Simulation summary

Task: estimate the r2SCAN result for ScCoBC [Pm] (Pm order with 33% unlike pairs).
Answer: mass per unit volume 4.771 g/cm³, average nearest-neighbor distance 1.832 Å, lattice parameter a 4.580 Å, lattice parameter b 3.327 Å, unit-cell edge length c 17.36 Å and conventional unit-cell parameter β 90.01 deg

Q: What does HSE06+D3 give for C<sub>6</sub>H<sub>4</sub>F<sub>8</sub>N<sub>2</sub>O<sub>6</sub> [P-1, No. 2] (under biaxial strain of +1.6% in the (100) plane, other dimensions fixed)?
A: The average nearest-neighbor distance is 1.260 Å, the shortest O–neighbor distance in the first coordination shell is 1.199 Å and the largest O–ligand distance in the first coordination shell is 1.424 Å.

Task: estimate the WC result for PbGe3 [P-4m2] (+1% biaxial strain in the (110) plane).
Answer: mean atomic volume 27.3 Å³ per atom

Task: estimate the rVV10 result for C<sub>2</sub>H<sub>4</sub>N<sub>2</sub>S<sub>2</sub> [P2<sub>1</sub>/c, No. 14] (at 2 GPa).
Answer: min. optical phonon freq. at Γ (imag. as negative) 76.82 1/cm

Task: estimate the N12 result for Co<sub>3</sub>CrS<sub>6</sub> [R-3, No. 148] (remark: doubtful: it includes the strain energy of another functional's geometry).
Answer: formation energy from the elements -0.47 eV atom⁻¹

Task: estimate the PBEsol result for Dy2CuGa [P4/mmm] (-2.25% uniaxial strain along [001], other dimensions held) (remark: not the ground state).
Answer: average nearest-neighbor distance 2.971 Å, shortest Cu–neighbor distance in the first coordination shell 2.953 Å and largest Cu–ligand distance in the first coordination shell 2.953 Å

Task: estimate the r2SCAN result for PtNb<sub>8</sub> [Fmmm, No. 69].
Answer: mass per unit volume 9.851 g/cm³, average nearest-neighbor distance 2.814 Å, lattice parameter a 4.625 Å, lattice parameter b 9.865 Å, unit-cell edge length c 13.87 Å and average nearest-neighbor distance at the 8-coordinate Pt site 2.833 Å

Q: What does PET-OMat-S (machine-learned potential) give for Cu<sub>3</sub>NaS<sub>2</sub> [R-3m, No. 166]?
A: The second-order elastic constant C<sub>11</sub> is 54.10 GPa, the second-order elastic constant C<sub>12</sub> is 99.45 GPa, the second-order elastic constant C<sub>13</sub> is 48.25 GPa, the second-order elastic constant C<sub>33</sub> is 61.08 GPa and the second-order elastic constant C<sub>44</sub> is 0.95 GPa.